First-principles data

substitutional W on the Al site at the Σ5(210)[001] symmetric tilt grain boundary of CsCl-type NiAl, segregant areal density 1.36 nm^-2 by GGA-PBEsol (remark: not checked against measurements) → segregation energy at the most favourable site relative to the corresponding bulk NiAl site, negative if bound -0.82 eV